DFT results

| Compound | Symmetry | Case | Theory | Result | measured |
|---|---|---|---|---|---|
| K2BiOF5 | I4mm | - | PBE0 | computed Eg (direct) 4.746 eV | - |
| zinc-blende BeTe | - | +1.12% [110]/[001] shear strain | HSE | computed band gap Eg 2.66 eV | unstrained BeTe (F-43m): band gap = 2.8 eV |